Compound & Method & Lowest-energy charge state for a mid-gap Fermi level [e] & Maximum stable defect charge q$_{max}$ [e] & Lowest thermodynamically stable charge state [e] \\
\hline
substitutional selenium on the tungsten sublattice of a suspended 2H-WSe$_2$ monolayer at 2% compressive biaxial strain & HSE06 & 0.00 & 1 & -1 \\